formula; system; functional; remark; result
reaction of HF(aq) with the low-k SiOCH model cluster Si(OH)F2-CH3 that cleaves the Si–C bond; with 3 extra explicit water molecules and 1 M etchant, via an associative route; ωB97M-V/SMD//B3LYP-D4; "this method missed its lab check; the change with temperature is unreliable"; "Gibbs free energy barrier at 80 °C (largest rise from the reactants or any preceding minimum) 157.2 kJ/mol; per-bond log10 TST rate (rate in s⁻¹) for 1 M etchant at T = 80 °C -10.4"
aqueous Ga–P hydrolysis (cluster: Ga(OH)2(H2O)-PH2, model for: GaP, reagent: H2O, assisting species: NH3); with 3 extra water molecules treated explicitly, 1 mol L⁻¹ etchant, via hydrolysis; ωB97M-V/SMD//B3LYP-D4; "this method missed its lab check; the change with temperature is unreliable; the metal has fewer neighbors than in many solids, so may react far more easily than its film; the metal may hold too few waters; ωB97M-V's barriers on metals are below measured ones"; "Gibbs free energy barrier at 80 °C (largest rise from the reactants or any preceding minimum) 79.1 kJ/mol; per-bond log10 TST rate (rate in s⁻¹) for 1 M etchant at T = 80 °C 1.2"
hydrolysis of the Si–C bond in Si(OH)3-C(SiH3)3 (a cluster model of SiC or SiCO) by water in aqueous solution; +3 explicit H2O, pure H2O, direct, no adduct; ωB97M-V/SMD//B3LYP-D4; "this method missed its lab check; the change with temperature is unreliable"; "Gibbs free energy barrier at 80 °C (largest rise from the reactants or any preceding minimum) 136.2 kJ/mol; log10 of the Eyring rate constant per bond (s⁻¹) in pure water at 80 °C -7.3; Gibbs free energy barrier at 160 °C (largest rise from the reactants or any preceding minimum) 150.7 kJ/mol; log10 of the Eyring rate constant per bond (s⁻¹) in pure water at 160 °C -5.2"
cleavage of the Ti–O bond by aqueous HF2⁻ in the Ti(OH)3-OTi(OH)3 cluster model of TiO2; 3 additional explicit water molecules, 1 M etchant, pathway in which the metal first binds the incoming group; ωB97M-V/SMD//B3LYP-D4; "this method missed its lab check; the change with temperature is unreliable; the metal has fewer neighbors than in many solids, so may react far more easily than its film; the metal may hold too few waters; ωB97M-V's barriers on metals are below measured ones; forms with a further bridge, which can be much lower, were left out"; "Gibbs free energy barrier at 80 °C (largest rise from the reactants or any preceding minimum) 51.9 kJ/mol; per-bond log10 TST rate (rate in s⁻¹) for 1 M etchant at T = 80 °C 5.2"
aqueous cleavage of the Si-F bond of Si(OSiH3)3-F (a cluster model of fluorinated SiO2) by acid hydrolysis with H3O⁺; with 3 extra explicit water molecules and 1 M etchant, via an associative route; ωB97M-V/SMD//B3LYP-D4; "this method missed its lab check; the change with temperature is unreliable; probably too high, as the hydronium must stay beside the bond"; "Gibbs free energy barrier at 80 °C (largest rise from the reactants or any preceding minimum) 120.8 kJ/mol; per-bond log10 TST rate (rate in s⁻¹) for 1 M etchant at T = 80 °C -5.0; Gibbs free energy barrier at 160 °C (largest rise from the reactants or any preceding minimum) 138.2 kJ/mol; per-bond log10 TST rate (rate in s⁻¹) for 1 M etchant at T = 160 °C -3.7"
aqueous reaction of H3PO4 with [In(OH)3-NH2]⁻, a cluster representing InN in base, to break the In-N bond; 3 additional explicit water molecules, 1 M etchant, pathway in which the metal first binds the incoming group; ωB97M-V/SMD//B3LYP-D4; "this method missed its lab check; the change with temperature is unreliable; the metal has fewer neighbors than in many solids, so may react far more easily than its film; the metal may hold too few waters; ωB97M-V's barriers on metals are below measured ones"; "Gibbs free energy barrier at 80 °C (largest rise from the reactants or any preceding minimum) 49.9 kJ/mol; per-bond log10 TST rate (rate in s⁻¹) for 1 M etchant at T = 80 °C 5.5; Gibbs free energy barrier at 160 °C (largest rise from the reactants or any preceding minimum) 50.2 kJ/mol; per-bond log10 TST rate (rate in s⁻¹) for 1 M etchant at T = 160 °C 6.9"
aqueous cleavage of the In-O bond of In(OH)2(H2O)-OSn(OH)3 (a cluster model of an oxide of In, Ga, Zn or Sn, such as IGZO or ITO) by acid hydrolysis with H3O⁺; with 3 extra water molecules treated explicitly, 1 mol L⁻¹ etchant, via hydrolysis; ωB97M-V/SMD//B3LYP-D4; "this method missed its lab check; the change with temperature is unreliable; the metal has fewer neighbors than in many solids, so may react far more easily than its film; the metal may hold too few waters; ωB97M-V's barriers on metals are below measured ones; forms with a further bridge, which can be much lower, were left out"; "Gibbs free energy barrier at 80 °C (largest rise from the reactants or any preceding minimum) 54.3 kJ/mol; per-bond log10 TST rate (rate in s⁻¹) for 1 M etchant at T = 80 °C 4.8; Gibbs free energy barrier at 160 °C (largest rise from the reactants or any preceding minimum) 58.0 kJ/mol; per-bond log10 TST rate (rate in s⁻¹) for 1 M etchant at T = 160 °C 6.0"
HF attack on a Ge(OH)2F-OSiH3 cluster representing oxidized SiGe with Ge–O bond rupture in aqueous medium; with 3 extra explicit water molecules and 1 M etchant, via an associative route; ωB97M-V/SMD//B3LYP-D4; "this method missed its lab check; the change with temperature is unreliable"; "Gibbs free energy barrier at 80 °C (largest rise from the reactants or any preceding minimum) 37.9 kJ/mol; per-bond log10 TST rate (rate in s⁻¹) for 1 M etchant at T = 80 °C 7.3"
aqueous cleavage of the Si-N bond of Si(OSi(OH)3)(OH)2-NHSiH3 (a cluster model of nitride with silica on it) by HF; with 3 extra explicit water molecules and 1 M etchant, via an associative route; ωB97M-V/SMD//B3LYP-D4; "this method missed its lab check; the change with temperature is unreliable; ωB97M-V's Si-N barriers are far below those from measured etch rates"; "Gibbs free energy barrier at 80 °C (largest rise from the reactants or any preceding minimum) 47.7 kJ/mol; per-bond log10 TST rate (rate in s⁻¹) for 1 M etchant at T = 80 °C 5.8"
aqueous cleavage of the Si-O bond of Si(CH2NH2)(OH)2-OSiH3 (a cluster model of a low-k film or a silane's monolayer) by HF2⁻; with 3 extra explicit water molecules and 1 M etchant, via an associative route; ωB97M-V/SMD//B3LYP-D4; "this method missed its lab check; the change with temperature is unreliable"; "Gibbs free energy barrier at 80 °C (largest rise from the reactants or any preceding minimum) 50.7 kJ/mol; per-bond log10 TST rate (rate in s⁻¹) for 1 M etchant at T = 80 °C 5.4"
cleavage of the Si–O bond by aqueous OH⁻ in the Si(OH)2F-OSi(OH)3 cluster model of SiO2; with 4 extra explicit water molecules and 1 M etchant, via an associative route; ωB97M-V/SMD//B3LYP-D4; "this method missed its lab check; the change with temperature is unreliable"; "Gibbs free energy barrier at 80 °C (largest rise from the reactants or any preceding minimum) 36.4 kJ/mol; per-bond log10 TST rate (rate in s⁻¹) for 1 M etchant at T = 80 °C 7.5"
H3PO4-induced splitting of the Si–N bond in a water-solvated silicon nitride cluster (Si(NHSiH3)2(NH2)-NH2); with 3 extra explicit water molecules and 1 M etchant, via an associative route; ωB97M-V/SMD//B3LYP-D4; "this method missed its lab check; the change with temperature is unreliable; ωB97M-V's Si-N barriers are far below those from measured etch rates"; "Gibbs free energy barrier at 80 °C (largest rise from the reactants or any preceding minimum) 29.4 kJ/mol; per-bond log10 TST rate (rate in s⁻¹) for 1 M etchant at T = 80 °C 8.5; Gibbs free energy barrier at 160 °C (largest rise from the reactants or any preceding minimum) 47.3 kJ/mol; per-bond log10 TST rate (rate in s⁻¹) for 1 M etchant at T = 160 °C 7.3"
Ta–N bond cleavage in TaO(OH)2-NHTaO(OH)2 (a cluster model of an oxidized tantalum nitride surface) by HF in aqueous solution; 3 additional explicit water molecules, 1 M etchant, pathway in which the metal first binds the incoming group; ωB97M-V/SMD//B3LYP-D4; "this method missed its lab check; the change with temperature is unreliable; B3LYP-D4 and ωB97M-V disagree, so the saddle may be misplaced; a lower path may exist; the metal has fewer neighbors than in many solids, so may react far more easily than its film; the metal may hold too few waters; ωB97M-V's barriers on metals are below measured ones; forms with a further bridge, which can be much lower, were left out"; "Gibbs free energy barrier at 80 °C (largest rise from the reactants or any preceding minimum) 144.2 kJ/mol; per-bond log10 TST rate (rate in s⁻¹) for 1 M etchant at T = 80 °C -8.5"
the aqueous oxidation of the Ge-H bond of GeH(GeH3)(OH)-H (a cluster model of germanium) by HO2⁻; 3 further explicit waters, etchant at 1 mol/L, multistep oxidation; ωB97M-V/SMD//B3LYP-D4; "this method missed its lab check; the change with temperature is unreliable; probably too high, as this functional overestimates saddles with a long O-O bond; ωB97M-V's barriers for Ge and SiGe are far above those from measured etch rates"; "Gibbs free energy barrier at 80 °C (largest rise from the reactants or any preceding minimum) 121.2 kJ/mol; per-bond log10 TST rate (rate in s⁻¹) for 1 M etchant at T = 80 °C -5.1"
the aqueous cleavage of the Si-Si bond of SiH2(OH)-SiH2CH3 (a cluster model of carbon-doped silicon) by HF; 3 further explicit waters, etchant at 1 mol/L, associative path; ωB97M-V/SMD//B3LYP-D4; "this method missed its lab check; the change with temperature is unreliable"; "Gibbs free energy barrier at 80 °C (largest rise from the reactants or any preceding minimum) 112.3 kJ/mol; per-bond log10 TST rate (rate in s⁻¹) for 1 M etchant at T = 80 °C -3.7"
breaking of the Si-O bond in a cluster model of SiO2, Si(OSiH3)2F-OSiH3, on reaction with HCl in the aqueous phase; 3 more waters included explicitly, 1 mol dm⁻³ etchant with its components already associated, proceeds associatively; ωB97M-V/SMD//B3LYP-D4; "this method missed its lab check; the change with temperature is unreliable"; "Gibbs free energy barrier at 80 °C (largest rise from the reactants or any preceding minimum) 96.5 kJ/mol; log10 of the Eyring rate constant per bond (s⁻¹) at 80 °C and 1 M preassociated etchant -1.4"